First-principles data

## Ca4Ni (space group Pm-3m, cubic)
r2SCAN results
volume: 34.7 Å3/atom

## KBr2 (space group C2/m), +4.5% biaxial strain in the (100) plane, other dimensions held
AM05 results
minimum optical phonon frequency ω_min at the Γ point (imaginary modes negative): 23.95 cm-1

## double perovskite strontium aluminum niobate, (110) biaxial strain, ε = -0.5%
r2SCAN results
E(ε) − E(0): 0.726 meV atom⁻¹
mean in-plane stress σ_∥ (positive = tensile): -1.987 GPa

## Ti3Ir2NiAl3 (space group P-62m, hexagonal)
r2SCAN results
volume: 14.7 Å3/atom

## MgCdZn2Te3S (space group Cm, monoclinic)
GW (G0W0@r2SCAN) results
calculated electronic band gap: 2.21 eV

## Cu4ZrS4 (space group I-42m, tetragonal)
r2SCAN+D3(BJ) results
minimum optical phonon frequency ω_min at the Γ point (imaginary modes negative): 59.62 cm-1
average high-frequency dielectric constant: 8.223
orientationally averaged refractive index in the long-wavelength limit: 2.868
refractive index difference n_e − n_o: -0.048

## GeSi2 (space group P-3m1), +3% biaxial strain in the (0001) plane
SCAN+rVV10 results
E(ε) − E(0): 23.20 meV atom⁻¹
mean in-plane stress σ_∥ (positive = tensile): 5.887 GPa

## InGaAsSb (space group P4mm, tetragonal), (001) biaxial strain, ε = -0.75%
HISS+SOC results
volume: 25.4 Å3/atom